DFT results

## TaNi₂(110) (I4/mmm)/Cu(111) (Fm-3m) junction
r2SCAN+rVV10 results
work of separation: 4.15 J/m²
shortest distance across: 2.59 Å
contact potential: -0.0474 eV

## Ta₂Ni(110) (I4/mcm)/Ru(10-11) (P6₃/mmc) junction
r2SCAN+rVV10 results
work of separation: 6.33 J/m²
shortest distance across: 2.42 Å
contact potential: -1.12 eV

## Al₂Ge₂O₇(110) (C2/c)/CuGaS₂(103) (I-42d), fit 2
r2SCAN+rVV10 with HSE06 band edges results
valence offset (film less substrate): -2.40 eV
conduction offset (film less substrate): 1.07 eV

## Ti₂Se(100) (Pnnm)/CdS(11-20) (P6₃mc) stack
r2SCAN+rVV10 with HSE06 band edges results
remark: this method failed a lab check: a barrier's change between two metals on one substrate
electron barrier: -0.191 eV
hole barrier: 2.38 eV